DFT results

crystal, system, method, remark, result
anatase TiO2 with 1 Y for Ti and 1 V for Ti in 8 formula units, "lowest arrangement found, stress-free, space group Cm, the ideal anatase cell's axes a ≤ b, single domain at 0 K and fixed strain", r2SCAN+rVV10 with PBEsol's Born charges and ε∞, "this method missed its lab check; a very soft mode makes the permittivity uncertain along one axis; functionals disagree over twofold along one direction; functionals give different space groups; the cell is polar, so this may be a frozen ferroelectric's response", directionally averaged static relative permittivity ε_r 112; a-axis static dielectric constant 263; ε_b(0) 52.8; static relative permittivity along the c axis 21.4
"monoclinic (P21/c) HfO2 with Al on 12.5% of the cation sites and compensating vacancies on 3.12% of the O sites, with the dopants clustered on neighbouring sites", "stress-free, Hf28Al4O62 cell", r²SCAN, -, mean static dielectric constant at fixed strain 17.2; lowest principal static dielectric constant at constant strain 15.0; intermediate principal static κ at fixed strain 16.9; largest principal static dielectric constant at fixed strain 19.8
monoclinic (P21/c) HfO2 with Gd on 6.25% of the cation sites and Ta on 6.25% of the cation sites, "stress-free, one quasi-random Hf28Gd2Ta2O64 cell", PBEsol, -, mean static dielectric constant at fixed strain 19.0; lowest principal static dielectric constant at constant strain 15.4; intermediate principal static κ at fixed strain 19.8; largest principal static dielectric constant at fixed strain 21.8
tetragonal (P42/nmc) HfO2 with Ce on 6.25% of the cation sites, "clamped to the polar phase's (001) plane at -1% biaxial strain, in its own lowest orientation, one quasi-random Hf30Ce2O64 cell", LDA, the same calculation in r2SCAN+rVV10 missed its lab check, "mean static dielectric constant at fixed strain 47.6; zero-frequency out-of-plane permittivity, strain-clamped, with in-plane fourfold axis 62.9; lowest principal static dielectric constant at constant strain 19.6; intermediate principal static κ at fixed strain 60.2; largest principal static dielectric constant at fixed strain 62.9"
Mg-doped tetragonal (P42/nmc) Hf₀.₅Zr₀.₅O₂ with Mg on 3.12% of cation sites and compensating vacancies on 1.56% of O sites, "coherent with the (001) plane of the polar phase at -1% biaxial strain, in its own most stable orientation, one SQS supercell (Zr₁₆Hf₁₅MgO₆₃)", LDA, the same calculation in r2SCAN+rVV10 missed its lab check, "mean static dielectric constant at fixed strain 43.0; zero-frequency out-of-plane permittivity, strain-clamped, with in-plane fourfold axis 56.9; lowest principal static dielectric constant at constant strain 19.8; intermediate principal static κ at fixed strain 51.5; largest principal static dielectric constant at fixed strain 57.7"
tetragonal (P42/nmc) HfO2 with Si on 6.25% of the cation sites, "clamped to the polar phase's (001) plane at -2% biaxial strain, in its own lowest orientation, one quasi-random Hf30Si2O64 cell", r²SCAN, "the same calculation in r2SCAN+rVV10 missed its lab check; the tetragonal cell is distorted, and is tetragonal only on average", "mean static dielectric constant at fixed strain 24.5; static relative permittivity perpendicular to the film (constant strain, fourfold axis normal to the film) 19.2; lowest principal static dielectric constant at constant strain 18.6; intermediate principal static κ at fixed strain 21.1; largest principal static dielectric constant at fixed strain 33.8"
polar orthorhombic Hf₀.₅Zr₀.₅O₂ (space group 29) with cation-site Tm at 18.8% and compensating O vacancies on 4.69% of the O sublattice, "fully relaxed, single Hf₁₃Zr₁₃Tm₆O₆₁ SQS", r2SCAN+rVV10, the polar phase is strongly distorted, "mean static dielectric constant at fixed strain 24.3; ε_11^S (static, a = long axis) 20.9; static dielectric tensor component ε_22 at constant strain 24.1; ε_33^S (static, polar axis c) 28.0"
monoclinic (P21/c) Hf0.5Zr0.5O2 with V on 12.5% of the cation sites and compensating vacancies on 3.12% of the cation sites, "stress-free, one quasi-random Zr14Hf13V4O64 cell", r²SCAN, -, mean static dielectric constant at fixed strain 21.1; lowest principal static dielectric constant at constant strain 17.4; intermediate principal static κ at fixed strain 22.0; largest principal static dielectric constant at fixed strain 23.9